First-principles data

formula; system; theory; remark; result
surface-hydroxylated m-ZrO2(-111) (4.5 OH_br/nm²); Ti atom (bonded to 4 Cl, and to 2 O of the surface) of intact adsorbed TiCl4, adsorption density 0.75 nm⁻²; r²SCAN ΔSCF on r²SCAN+rVV10 geometries; "not checked against measurements; a bond of the surface opens; less sure for a transition metal in a compound"; initial-state part of the Ti 2p3/2 shift (relative to Ti bonded to 4 Cl in gaseous TiCl4) -0.63 eV
anatase TiO2(101) fluorinated to 5.2 terminal and 5.2 bridging F per nm²; "surface Ti atom (bonded to 2 F and 4 O, and to O of the adsorbate; 1.5 Å below the adsorbate-free surface's top heavy atom) beside intact adsorbed EtOH, adsorption density 0.86 nm⁻²"; r²SCAN ΔSCF on r²SCAN+rVV10 geometries; "its lab check passed, but had no case like this; less sure for a transition metal in a compound"; initial-state part of the Ti 2p3/2 shift (relative to the substrate's own line) 0.41 eV